| compound | space group | case | functional | remark | result |
|---|---|---|---|---|---|
| hexagonal close-packed ruthenium (10-10) with 7.6 × 10¹⁸ carbon atoms per m², deposited randomly and annealed | - | mean of 2 samples, cut with its top layer 0.78 Å above the next, 92 Å² surface cell | PBEsol + Boltzmann transport | the same calculation in r2SCAN missed its lab check | complement of the specularity parameter, 1 - p (0 for specular scattering) 0.777; Δρ·d per surface, thick-film limit, averaged over current directions 5.27 μΩ cm nm; one surface's contribution to (ρ − ρ<sub>0</sub>)d in a thick film with current along [1-210] 6.96 μΩ cm nm; one surface's contribution to (ρ − ρ<sub>0</sub>)d in a thick film with current along [0001] 3.58 μΩ cm nm |
| GaCl<sub>3</sub> adsorbed on the clean Rh(111) surface | - | coverage 1.01 per nm², reacted: split into GaCl (on Rh) and 2 × Cl (on Rh), 2 Ga-Cl bonds opened | vdW-DF2 | the same calculation in r2SCAN+rVV10 missed its lab check; counts from the monomer, though the vapour can be largely dimers; other products may be lower | reactive adsorption energy relative to the gas-phase molecule (negative = exothermic) -2.38 eV |
| loss of H⁻ from InH(NH<sub>3</sub>) on gas-phase electron attachment to leave neutral In(NH<sub>3</sub>) | - | - | CCSD(T)//ωB97X-D3(BJ) | not checked against measurements | thermodynamic threshold energy at 0 K 1.85 eV |
| BI<sub>2</sub> on Mo(110) with 23.2 preadsorbed B atoms per nm² | - | in-plane cell area 1.12 nm² | r²SCAN+rVV10//rev-vdW-DF2 | the same calculation in rev-vdW-DF2 missed its lab check on clean surfaces | E<sub>f</sub> [HI(g)/BH<sub>3</sub>(g)/H<sub>2</sub>(g) reference] -2.84 eV |
| gas-phase dissociative electron attachment e⁻ + MoCl4(OiPr) → MoCl4 + OiPr⁻ | - | - | B2GP-PLYP-D3(BJ)//ωB97X-D3(BJ) | not checked against measurements | thermodynamic threshold energy at 0 K 0.95 eV |
| amorphous In-Ga-Zn oxide (In:Ga:Zn = 4:2:3) | - | Ga atom (with a share of the trapped electrons; neighbours O at 1.86, 1.90 and 1.94 Å; nearest metal In at 2.76 Å; 3.07 Å from the defect) at interstitial H (charge -1; as a hydroxyl; nearest metals Zn at 2.7 Å, Ga at 2.7 Å, Zn at 2.7 Å, In at 2.8 Å and In at 3.0 Å) | LAK ΔSCF on r²SCAN geometries | not checked against measurements; a learned potential made the glass; metals trap two of the electrons, and in HSE06 such forms are almost never as stable as charge +1; includes a lasting rearrangement of the glass; without the cell's charged background, about 0.2 eV higher per unit of positive charge | Ga 2p core-level shift (CLS) from the mean Ga binding energy in the pristine film -0.26 eV |
| aqueous conversion of [Ti(C2H7O7P2)(OH)(H2O)3]²⁺ (octahedral, singlet, ligand bound by 2 phosphoryl O, protonated at alcohol O and phosphoryl O ×3) to [Ti(C2H8O7P2)(OH)2(H2O)2]²⁺ (octahedral, singlet, ligand bound by 2 phosphoryl O, protonated at alcohol O and phosphoryl O ×4) | - | balanced by liquid water; ligand, in any protonation state: 1-hydroxyethane-1,1-diphosphonate | PBE0-D3(BJ)/SMD//B3LYP-D4 with no outer waters | not checked against measurements | standard Gibbs energy change at 25 °C 11.4 kJ mol⁻¹ |
| one adsorbed Cu atom at an A-type step (square microfacet) of Cu(111) with an alternating Cu–Co step edge | - | - | transition-state theory on RPBE with PBEsol's prefactor | the same calculation in r2SCAN+rVV10 missed its lab check on barriers; the added element's arrangement is assumed; the prefactor is assumed, and may be tenfold off | frequency per pathway of exchange descent at the step edge at 25 °C 1.8e+06 s⁻¹; frequency per pathway of exchange descent at the step edge at 100 °C 2.9e+07 s⁻¹; frequency per pathway of exchange descent at the step edge at 250 °C 7.1e+08 s⁻¹; frequency per pathway of exchange descent at the step edge at 400 °C 4.2e+09 s⁻¹ |
| hydroxylated (-111) surface of monoclinic HfO<sub>2</sub> with 2.3 terminal and 2.3 bridging OH groups per nm² | - | surface Hf atom (bonded to 7 O, and to F of the adsorbate; 1.9 Å below the adsorbate-free surface's top heavy atom) beside reacted ClF3 (split into ClF2 (on Hf) and F (on Hf)), coverage = 0.76/nm2 | PBEsol ΔSCF on r²SCAN+rVV10 geometries | its lab check passed, but had no case like this; its calibration, in a metal, may not carry over; other products may be lower; less sure for a transition metal in a compound | BE(Hf 4f7/2) relative to E<sub>vac</sub> of the surface prior to adsorption (single-line experimental calibration) 21.53 eV |
| antipolar orthorhombic (Pbca) ZrO2 with Ti on 37.5% of the cation sites | - | stress-free, one quasi-random Zr20Ti12O64 cell | r²SCAN+rVV10 | not checked against measurements | energy relative to the monoclinic phase 60.4 meV per formula unit |
| an isolated pair of neutral S and V atoms | - | lowest electronic state found, relative to the separate atoms | scalar-relativistic Hartree-Fock | not checked against measurements | two-body interaction energy at 0.5 Å separation 799.6 eV; two-body interaction energy at 0.6 Å separation 477.6 eV; two-body interaction energy at 0.7 Å separation 301.3 eV; two-body interaction energy at 0.8 Å separation 185.1 eV; two-body interaction energy at 0.9 Å separation 112.5 eV; two-body interaction energy at 1 Å separation 70.87 eV |
| Sn-O scission by HF(aq) in Sn(OH)<sub>3</sub>-OSn(OH)<sub>2</sub>CH<sub>3</sub> (Sn-oxo resist cluster model) | - | 3 additional explicit H₂O, etchant at 1 mol L⁻¹, path starting with binding of the new group at the metal center | LC-ωPBE-D3(BJ)/SMD//B3LYP-D4 | this method missed its lab check; in ωB97M-V/SMD it lies below a neighboring minimum, so is no barrier from that side; includes the metal's uptake of water; the metal may hold too few waters; forms with a further bridge, which can be much lower, were left out | relative Gibbs energy of TS3 (Sn-O scission, 25 °C, separated reactants = 0) -32.3 kJ mol⁻¹ |
| TS2 of the aqueous Sn(OH)<sub>3</sub>-OSn(OH)<sub>3</sub> + F⁻ reaction (Sn–O cleavage, cluster model of SnO<sub>2</sub>) | - | 1 further explicit water, etchant at 1 mol/L, a path on which the metal first binds the new group; at this point: H transfer | B3LYP-D4/C-PCM | - | Sn–O_LG distance (LG: leaving group) 2.070 Å; magnitude of the unstable-mode frequency 1314 1/cm |
| RuAl | Pm-3m | in uniaxial strain normal to (100), lateral lattice held | DFT-r2SCAN | not checked against measurements; run without spin, though a magnetic state lies lower at the highest stress; approximate; only a few wavevectors were tested | true stress at the onset of the first instability (soft phonon mode) 33.5 GPa; critical engineering tensile strain ε<sub>c</sub> for the first lattice instability 16.1 % |
| parallel bilayer of HfSe2 with its upper layer shifted 5/12 of the cell's long diagonal from AbC CaB stacking | - | sites lettered from the bottom, anions in capitals, AbC AbC is at 1/3 | r²SCAN+rVV10 | not checked against measurements | bilayer energy minus that of the AbC AbC stacking sequence 12.38 meV per unit cell; interlayer distance between facing atomic planes 3.195 Å |
| wurtzite BeO | P63mc | interstitial H, in its lowest form at each charge | DD-r²SCAN | not checked against measurements | lowest eigenvalue of the elastic dipole tensor in charge state +1, with the Fermi level at the VBM (positive for lattice expansion) 3.4 eV; middle of the three eigenvalues of the elastic dipole P, charge state q = +1, Fermi level pinned at the VBM, P > 0 for expansion 3.4 eV; largest elastic dipole eigenvalue at charge +1, Fermi energy at the valence-band maximum (positive if the lattice expands) 13.1 eV |